DFT results

monoclinic Mg₂AlF₇ (space group C2/m), (100) slab
functional: r2SCAN
surface energy γ: 0.37 J m-2